DFT results

formula, system, theory, remark, "lowest segregation energy, referenced to a substitutional site in bulk Mo (negative values favour segregation) [eV]"
Zn at the Σ11 (113) symmetric tilt grain boundary about [1-10] in bcc Mo, 0.99 nm² per solute atom, PBEsol, the same calculation in r2SCAN missed its lab check, -0.58